DFT results

| formula | symmetry | method | result |
|---|---|---|---|
| MnRh2Ge | #123 | DFT-r2SCAN | ΔHf -0.52 eV per atom |
| YLaNa2Te4 | #10 | r2SCAN+rVV10 | electron DOS mass mde 0.89 m_e; electron effective density of states (Nc) at room temperature 2.1e+19 cm⁻³; energy distance from the lowest conduction band to the next 0.04 eV; mh* 0.84 m_e; DOS effective mass m*_DOS (holes) 1.3 m_e; effective valence band density of states (300 K) 3.8e+19 cm⁻³ |